Simulation summary

According to r²SCAN, PtSb (P21/m) has a Re(ε) at 633 nm of -6.0 and an imaginary relative permittivity (2nk) at 633 nm of 22.

At the r²SCAN level, V6WCo (Pm-3) shows a per-atom electron population of the occupied V(3d) states of 4.0, a normalized first moment of the occupied V 3d projected density of states about EF of -1.67 eV, a per-atom electron population of the occupied W(5d) states of 5.2, a normalized first moment of the occupied W 5d projected density of states about EF of -2.39 eV, a per-atom electron population of the occupied Co(3d) states of 7.8 and a normalized first moment of the occupied Co 3d projected density of states about EF of -2.04 eV.

At the r²SCAN level, Hf2ZrNi4Bi2Sb2 (I-42m) shows an electron band mass of 0.84 m_e.

At the r²SCAN level, CoU2S5 (C2/c) shows a normalized first moment of the occupied S 3p projected density of states about EF of -3.49 eV.

At the r²SCAN level, Eu2ZnGa (Fm-3m) shows an interband contribution to ε2 at 0.5 eV of 58, an interband contribution to ε2 at 0.75 eV of 39, an interband contribution to ε2 at 1 eV of 27, an interband contribution to ε2 at 1.25 eV of 27, an interband contribution to ε2 at 1.5 eV of 19 and an interband contribution to ε2 at 2 eV of 16.

At the r2SCAN+rVV10 level, C13H17BrO5S (P21) shows an electron band mass of 8.80 m_e.

At the r2SCAN+rVV10 level, C12H8MnN2Se3Sn (P-1) shows an electron band mass of 10.00 m_e.

At the r²SCAN level, La2Au3InGa4 (P-4m2) shows an ωp of 4.73 eV, an RMS Fermi velocity of 7.12 ×10⁵ m/s, an interconnect figure of merit ρλ of 16.4 ×10⁻¹⁶ Ω m², a minimum plasma energy ħω_p of 3.35 eV, a maximum Drude plasma frequency of 5.28 eV and a product of bulk resistivity and mean free path (ρ0λ) along the optimal axis of 13.2 ×10⁻¹⁶ Ω m².

According to r²SCAN, CuAuGa4 (P4/mmm) has an absorption cross section per particle volume (C_abs/V) for a small sphere immersed in water, 400 to 700 nm of 8.7 μm²/μm³ and an absorption cross section per particle volume (C_abs/V) for a small sphere immersed in water, 700 to 1350 nm of 3.3 μm²/μm³.

At the r2SCAN shifted to the HSE06 gap level, Tb3DyN4 (Pm-3m) (remark: 4f levels left out) shows a static refractive index n(0) of 3.20, an ε_inf of 10.2, an index of refraction at 589 nm of 2.87, an E_onset (direct absorption, α = 1/μm) of 1.06 eV, a computed onset energy in excess of the band gap Eg of 0.26 eV and an E_onset (direct absorption, α = 10/μm) of 1.21 eV.

According to r²SCAN, MoInSn (Fddd) has a per-atom electron population of the occupied Sn(5s) states of 1.3, a normalized first moment of the occupied Sn 5s projected density of states about EF of -7.63 eV, a per-atom electron population of the occupied Sn(5p) states of 2.5 and a normalized first moment of the occupied Sn 5p projected density of states about EF of -3.28 eV.

At the r²SCAN level, ScRuRhGe (F-43m) shows a reflectance at a wavelength of 450 nm of 42 %, a reflectance at a wavelength of 550 nm of 51 %, a reflectance at a wavelength of 633 nm of 53 % and a reflectance at a wavelength of 650 nm of 52 %.

According to r2SCAN+rVV10, CsAuSiSe3 (C2/m) has an E(VB) − E(VB−1) of 0.14 eV.

At the r²SCAN level, Cr2Mn4Zn3N3 (C2/c) shows a per-atom electron population of the occupied Cr(3d) states of 4.9, a normalized first moment of the occupied Cr 3d projected density of states about EF of -2.52 eV, a per-atom electron population of the occupied Mn(3d) states of 5.5, a normalized first moment of the occupied Mn 3d projected density of states about EF of -3.07 eV, a per-atom electron population of the occupied Zn(3d) states of 10 and a normalized first moment of the occupied Zn 3d projected density of states about EF of -7.41 eV.

At the r²SCAN level, Np2AsON (P3m1) shows an interband contribution to ε2 at 3 eV of 9.0 and an interband contribution to ε2 at 5 eV of 6.3.

At the r²SCAN level, TiPd8Al2 (Immm) shows an ωp of 3.90 eV, an RMS Fermi velocity of 4.47 ×10⁵ m/s, an interconnect figure of merit ρλ of 16.3 ×10⁻¹⁶ Ω m², a minimum plasma energy ħω_p of 3.41 eV, a maximum Drude plasma frequency of 4.28 eV and a product of bulk resistivity and mean free path (ρ0λ) along the optimal axis of 15.0 ×10⁻¹⁶ Ω m².

According to r2SCAN+rVV10, Mg2SBr2 (R-3m) has an E(VB) − E(VB−1) of 0.00 eV.

According to r2SCAN shifted to the HSE06 gap, Na3WH8 (I-42m) has a computed onset energy in excess of the band gap Eg of 0.13 eV, an E_onset (direct absorption, α = 10/μm) of 2.75 eV, a direct absorption coefficient at 589 nm of 0.00 per μm and a theoretical maximum power conversion efficiency of a 0.5 μm thick solar cell from direct absorption of 3.1 %.

At the r2SCAN+rVV10 level, CdSnGeBr6 (P-31c) shows a magnitude of the Ge quadrupole coupling constant of 2.78 MHz, a highest-frequency Ge NQR line of 0.464 MHz, a Br-site Vzz of -22.4 ×10²¹ V/m², an asymmetry parameter η of the Br EFG tensor of 0.60, a magnitude of the Br quadrupole coupling constant of 167 MHz and a highest-frequency Br NQR line of 88.5 MHz.

According to r²SCAN, V5W2Fe (I4/mmm) has a first-neighbor distance r(V–Fe) of 2.59 Å, a V–V nearest-neighbor distance of 2.59 Å and a first-neighbor distance r(V–W) of 2.62 Å.

According to r²SCAN, Ti6Fe5Ir (Cmmm) has a net magnetization of 0.11 μB/atom.

According to r2SCAN+U, Na6MnF8 (Fm-3m) has a computed bandgap energy of 3.74 eV.

At the r²SCAN level, δ2-MoN shows a per-atom electron population of the occupied Mo(4d) states of 4.5, a normalized first moment of the occupied Mo 4d projected density of states about EF of -4.00 eV, a per-atom electron population of the occupied N(2p) states of 4.0 and a normalized first moment of the occupied N 2p projected density of states about EF of -5.97 eV.

According to r²SCAN, MgHfP2 (R-3m) has a bulk elastic modulus of 96 GPa.